Simulation summary

Crystal	Symmetry	System	Theory	Remark	Result
fcc Ar	Fm-3m	-	r²SCAN+D3(BJ)	-	volume per atom 37.1 Å³/atom
AgFeI4	C2	-	GGA-PBEsol	-	largest local magnetic moment (spin contribution) 3.431 μB
SrCa3Pt2Pd	No. 160	R3m atomic arrangement with 50% mixed pairs	OFR2	-	average DOS within approximately ±0.4 eV of the Fermi level 0.324 states/eV per atom
NiPbCl6	R-3	-	r²SCAN	-	elastic Debye temperature θD 196.5 K
Ta5W4Mo	P4/mmm	-3% uniaxial strain along [110]	WC	-	average DOS within approximately ±0.2 eV of the Fermi level 0.649 states/eV per atom
CO2	Pa-3	-	LDA	doubtful: it includes the strain energy of another functional's geometry	formation enthalpy -1.42 eV atom⁻¹
Ca3Y	P4/mmm	-	TPSS	doubtful: it includes the strain energy of another functional's geometry	E − E(P4/nmm) 61.26 meV per atom
Y2Pt4InGa	No. 164	-	r²SCAN	-	a 4.449 Å; cell parameter along the c axis 9.097 Å; density 12.17 g/cm^3; mean nearest-neighbor separation 2.757 Å
Ti3CrCN	No. 38	lattice parameters set to Ti3MoCN values	vdW-DF2	-	average DOS within approximately ±0.2 eV of the Fermi level 0.538 states/eV per atom; DOS spin polarization near EF -7.61 %; largest local magnetic moment (spin contribution) 0.655 μB
Co6Mn5Fe	C2/m	-	GGA-PBEsol	doubtful	volume per atom 10.1 Å³/atom
Ca2ZrSnPN3	Pm	-	HSE06	doubtful	computed band gap Eg 0.27 eV
In2Se5	No. 9	-	r²SCAN+D3(BJ)	-	hole effective mass (harmonic mean over directions) 1.430 m0